Calculated properties

- tetragonal Mn2IrCo2PtAl2 in P-4m2, tetragonal: AM05 net spin moment 1.13 μB/atom
- Zr8V3CrIr4 in Pm-3m: PET-OMat-S (machine-learned potential) formation enthalpy -0.41 eV per atom
- Y3Al3In2N8 in P2/m: DFT (PBEsol) (remark: doubtful) hole conductivity effective mass (directional harmonic mean) 0.661 mₑ
- orthorhombic C10H4F2O2S in Pnma, orthorhombic, at 1.5 GPa: DD-PBE0 calculated minimum direct band gap 5.992 eV
- trigonal HfZr3Sb2As2 in P3m1, trigonal: DFT (PBEsol) elastic stiffness constant C44 115.7 GPa, Voigt-Reuss-Hill Poisson ratio ν_VRH 0.272, polycrystalline P-wave velocity 4.998 km/s, transverse sound velocity v_t of the polycrystalline aggregate 2.799 km/s, θ_D^el 333.4 K
- rhombohedral NaHoS2 in R-3m, rhombohedral: DFT (r2SCAN) (remark: not the ground state) maximum spin magnetic moment on a single atom 3.962 μ_B
- monoclinic HfZrSe6 in Pm, monoclinic: r2SCAN+D3(BJ) optical transition energy (median) 4.354 eV
- trigonal Ti3Co3Cu4 in P3m1, trigonal: DFT (r2SCAN) DOS near E_F (about ±0.2 eV) 0.730 states/eV per atom, spin polarisation of the electronic states near the Fermi level -26.11 %, maximum spin magnetic moment on a single atom 1.898 μ_B
- tetragonal CsRbCa2P2 in P4mm, tetragonal: DFT (PBEsol) formation enthalpy -0.81 eV per atom
- orthorhombic InTaO4 in Cmcm, orthorhombic, -0.8% biaxial strain in the (001) plane: DFT (PBEsol) hole conductivity effective mass (directional harmonic mean) 1.448 mₑ, ΔE vs. the undeformed cell 0.940 meV per atom, average in-plane stress (tensile positive) -1.270 GPa
- ScAgCd2 in Fm-3m: DFT-LDA DOS near E_F (about ±0.2 eV) 0.446 states/eV per atom, average v_F 5.639 10⁵ m/s, isotropic shear modulus μ (Hill approximation) 41.89 GPa, E_VRH 111.8 GPa, elastic stiffness constant C11 131.1 GPa, elastic stiffness constant C12 103.1 GPa
- tetragonal Sr2ZrO2Se2 in I4/mmm, tetragonal: DFT (PBEsol) (remark: without LO-TO splitting) highest optical phonon frequency at Γ 426 1/cm
- tetragonal NbW4Cr5 in P4/mmm, tetragonal: r2SCAN+rVV10 DOS near E_F (about ±0.2 eV) 0.603 states/eV per atom
- tetragonal Al2GaP2As in I4mm, tetragonal: hybrid DFT (HSE06) calculated E_gap 0.00 eV
- trigonal Mn3Hg3S4Te2 in P3m1, trigonal: DFT (r2SCAN) volume per atom 27.0 Å³/atom
- monoclinic SrZrSbAsO8 in Cm, monoclinic: HSE06+BSE binding energy E_b of the lowest-energy direct exciton 1.367 eV, energy of the lowest optically active exciton 3.415 eV, BSE refractive index at 589 nm 1.902
- tetragonal LiZn2GaO4 in I-42m, tetragonal: DFT (PBEsol) elastic stiffness constant C13 106.4 GPa, elastic stiffness constant C33 151.7 GPa, elastic stiffness constant C44 71.63 GPa, Voigt-Reuss-Hill Poisson ratio ν_VRH 0.338, polycrystalline P-wave velocity 5.904 km/s, transverse sound velocity v_t of the polycrystalline aggregate 2.922 km/s
- tetragonal Ti2Cr in I4/mmm, tetragonal: DFT (PBEsol) (remark: without LO-TO splitting) highest optical phonon frequency at Γ 277 1/cm
- tetragonal ZnSc2GeO6 in P4/mmm, tetragonal, on the lattice of ZnIn2GeO6: DFT (r2SCAN) mean distance to the closest neighbouring atom 1.989 Å, ⟨d⟩ from the Sc site to its 12 NNs 2.694 Å
- triclinic Zn3STe2 in P1, triclinic: Stillinger-Weber (force field) (remark: doubtful: it relaxed to a cell whose proportions differ from the given one's by over 8%) isotropic shear modulus μ (Hill approximation) 25.49 GPa, E_VRH 71.16 GPa, maximum zone-centre vibrational frequency of the computational cell 399.0 1/cm, ΔE vs. C222 order -11.67 meV per atom, Voigt-Reuss-Hill Poisson ratio ν_VRH 0.396, polycrystalline P-wave velocity 5.162 km/s
- rhombohedral Ti8SiC3 in R-3m, rhombohedral: vdW-DF-cx DOS near E_F (about ±0.4 eV) 0.713 states/eV per atom
- tetragonal Lu5IrIn4 in P4/mmm, tetragonal: PET-OMat-S (machine-learned potential) formation enthalpy -0.54 eV per atom
- Y4RuNi3 in I4/mmm: DFT (PBEsol) volume per atom 18.6 Å³/atom
- tetragonal NdNbO4 in I41/a, tetragonal: PBE0 net spin moment 0.50 μB/atom